r2SCAN meta-GGA predicts that the (010) surface plane of ordered Hf0.5Ti0.5Ge2 (Amm2, no. 38) (t_film = 3.7 Å) has a vacuum work function of 4.4 eV.
DFT (PBEsol) gives Ga_Ni (q = 0) in Ga5 Ni1 Sc1 (P4/mmm, no. 123) (periodic cell with 28 atoms) a D(E) averaged from about 0.4 eV below to about 0.4 eV above EF of 0.366 states/eV per atom.
r2SCAN meta-GGA predicts that In2 Pd6 Sb1 Sn1 (Pmm2, no. 25) has a volume per atom of 19 A^3/atom.
r2SCAN+rVV10 predicts that Zn substituting for Al in LiAlH4 (I41/a) (10% Zn) has a theoretical largest energy gap near the Fermi level of 3.939 eV and a theoretical occupied-unoccupied gap of 0.000 eV.
WC gives a (10-11)-oriented film of As2 La1 Zn2 (film thickness ~10 Å, plane indexed on the ordered lattice) a D(E) averaged from about 0.2 eV below to about 0.2 eV above EF of 0.398 states/eV per atom.
BEEF-vdW predicts that a neutral Ge-on-Cu antisite (site 2 of 3) in Cu5Ge (C2/m) (36-atom cell, Cu-rich) (remark: doubtful: it includes the strain energy of another functional's geometry) has a defect formation energy of 0.7 eV.
HSE06 hybrid DFT predicts that C1 Mo8 P3 (P422, no. 89) has a D(E) averaged from about 0.4 eV below to about 0.4 eV above EF of 0.551 states/eV per atom and a mixing enthalpy with respect to I4/mcm Mo2P and I4/mcm Mo2C of 47.22 meV/atom.
SCAN+rVV10 predicts that V_Se (q = 0) (next to 2 Ti and 1 Zr) in Se10 Sn2 Ti1 Zr2 (C2/m, no. 12) (relative to the pure elements, supercell of 30 atoms) (remark: doubtful: it includes the strain energy of another functional's geometry) has a defect formation energy of 2.5 eV.
HSE06 hybrid DFT predicts that cubic double perovskite Sr2AlNbO6 has a theoretical largest energy gap near the Fermi level of 4.514 eV and a theoretical occupied-unoccupied gap of 4.514 eV.
rVV10 predicts that S2 Zr1 (R-3m, no. 166) has a volume per atom of 23 A^3/atom.
HISS gives the (10-10) surface of Co2AuCuSn4 (P-3m1) (10.5 Å film) (remark: doubtful: it includes the strain energy of another functional's geometry) a surface energy of 1.2 J/m^2.
r2SCAN meta-GGA gives the (100) surface plane of Cu1 Ge2 Pd1 Sr1 (I-4m2, no. 119) (t_film = 8.6 Å) an average distance from each atom to its closest neighbor of 2.590 angstrom, an extent of the slab's atomic coordinates along the surface normal of 6.862 angstrom and a shortest interatomic distance d_min of 2.445 angstrom.